ZrO2 (polar orthorhombic Pca2₁) doped with Al on 12.5% of the cation sublattice and charge-balanced by vacancies on 3.12% of O sites, (111) film biaxially strained by +2%, one Zr28Al4O62 SQS, P reversal in 32 f.u., lowest path found, path unconstrained | DFT-PBEsol (remark: not checked against measurements; the polar phase is strongly distorted) | ferroelectric switching barrier 56.5 meV per formula unit
HZO (HfZrO4) [No. 7], lanthanum–tantalum defect pair (La(Hf)–Ta(Hf)), polar orthorhombic phase, Hf and Zr in alternate (001) planes, charge -1, spin 1/2, about C1 symmetry, nucleus: O with 1 Ta at 2.14 Å, 2 Zr at 2.15 to 2.26 Å and 1 Hf at 2.26 Å, 2.14 Å from the atom with the most spin | DFT-HSE06 | oxygen-17 hyperfine interaction tensor eigenvalue closest to zero 5.13 MHz | ¹⁷O HFC principal value A_ii (second largest in magnitude) -6.00 MHz | ¹⁷O HFC principal value A_ii (greatest in magnitude) 6.36 MHz | core-polarisation term of the isotropic ¹⁷O HFCC 1.58 MHz
gas-phase ligand exchange between GeH3Cl and AlH3 to form GeH4 and AlH2Cl | ωB97M-V//ωB97X-D3(BJ) (remark: not checked against measurements) | enthalpy change of the reaction at 298 K -97.6 kJ mol⁻¹ | reaction Gibbs free energy (T = 100 °C, p = 1 bar) -97.3 kJ mol⁻¹ | reaction Gibbs free energy (T = 200 °C, p = 1 bar) -97.1 kJ mol⁻¹ | reaction Gibbs free energy (T = 300 °C, p = 1 bar) -97.0 kJ mol⁻¹ | reaction Gibbs free energy (T = 400 °C, p = 1 bar) -96.8 kJ mol⁻¹
V_O near the SiO2/polar-face 4H-SiC interface (model 3), a-SiO2, 2.7 Å from interface 1 with the Si-terminated (0001) face of 4H-SiC, 2-Si-bonded site | DFT-HSE06 (remark: one site in one model; this method missed its lab check) | disproportionation energy U_eff for 2 D^q → D^(q+1) + D^(q−1), q = +1 -1.19 eV
polar orthorhombic (Pca21) ZrO2 with La on 6.25% of the cation sites and H on 3.12% of the anion sites, fully relaxed, one Zr30La2O62H2 SQS, uniform shift-across (SA) switching path through Pbcm, O passing through the cation planes | r2SCAN+rVV10 (remark: this method missed its lab check; real films switch at far lower fields) | ideal coercive field from the steepest point of the switching energy profile, forward 13.4 MV/cm | intrinsic E_c from the steepest slope of the path (backward) 13.4 MV/cm
(101)-oriented alpha-cristobalite SiO2 with 4.9 Q3 Si-OH surface sites per nm², band of the bend of OH bonded to Si (mixed with the Si-O stretch of OH bonded to Si; the higher in wavenumber of 2 such; one mode per cell) at the reacting site before the step O-HfCl3* + iPrOH → O-HfCl2(OiPr)* + HCl (earlier: HfCl4 binds at O-H and loses Cl as HCl), cell area 1.6 nm² | DFT-PBEsol (remark: not checked against measurements; rough, from few k-points) | infrared intensity per cell, sum of the two in-plane polarizations 200 km/mol
amorphous In-Ga-Zn-O (In:Ga:Zn = 2:3:1), O atom (bonded to 1 In, 1 Ga and 1 Zn; 3.42 Å from the defect) at interstitial H (charge -1; as H on metal; nearest metals Ga at 1.7 Å, Zn at 1.7 Å, Ga at 2.5 Å, In at 3.5 Å and In at 3.6 Å) | DFT-r2SCAN (remark: not checked against measurements; a learned potential made the glass; usually not the lowest form at this charge; includes a lasting rearrangement of the glass; without the cell's charged background, about 0.2 eV higher per unit of positive charge; with the core hole its sign may differ) | initial-state O 1s core-level shift (CLS) from the mean O binding energy in the defect-free film -0.04 eV | O 1s BE shift (initial state only, same atom, defective minus pristine) 0.20 eV
a-InGaZnO4, initially bare, with O swapped for 2 F at 3.4 nm⁻², recoil ejection of GaF from the surface, kick along the outward normal to the group GaF as a whole with ligands that it shared with its neighbours, which has 2 Ga-O, 2 Ga-F and 1 F-Zn bonds to the surface and whose Ga lies 1.52 Å below the highest atom, 1.16 nm² cell at 0 K, one trajectory after a recoil of 14.89 eV, the departing fragment being the kicked atoms with any ligands that hung on them, less any that have broken away | r2SCAN molecular dynamics (remark: a learned potential made the glass) | upward displacement of the departing fragment at t = 9.38 fs 0.52 Å | upward displacement of the departing fragment at t = 20.16 fs 1.05 Å | upward displacement of the departing fragment at t = 32.39 fs 1.56 Å | upward displacement of the departing fragment at t = 45.83 fs 2.05 Å | upward displacement of the departing fragment at t = 61.88 fs 2.53 Å | upward displacement of the departing fragment at t = 83.93 fs 3.00 Å